Formula, Case, Method, Bader charge of the reacting Ti atom at the transition state [e], Bader charge of the reacting N atom at the transition state [e], Bader charge of the reacting Si atom at the transition state [e], Bader charge of the reacting Cl atom at the transition state [e]
bare TiN(100), "reaction [C6H6N]* + Si2Cl6 → Cl* + [C6H6N]Si(SiCl3)Cl2 at a full inhibitor layer of aniline (bound by aniline → C6H6N* + ½ H2; 4.5 per nm²), 1.78 nm² cell", r²SCAN+rVV10, 1.88, -1.28, 2.21, -0.76